First-principles data

Within HSE06 on r2SCAN geometries, a Ga atom (with a share of the trapped electrons; neighbours O at 1.87, 1.92 and 1.96 Å; nearest metal Zn at 2.35 Å; 2.56 Å from the defect) at interstitial H (charge -1; as a hydroxyl; nearest metals Zn at 2.3 Å, Zn at 2.5 Å, Ga at 2.6 Å, Zn at 2.6 Å and Ga at 2.7 Å) in a-InGaZnO$_{4}$ (remark: such values missed their lab check; a learned potential made the glass; metals trap two of the electrons, and in HSE06 such forms are almost never as stable as charge +1) is found to have a ⁷¹Ga NMR quadrupolar coupling parameter C_Q of -22.8 MHz and a quadrupole asymmetry parameter η of 0.47.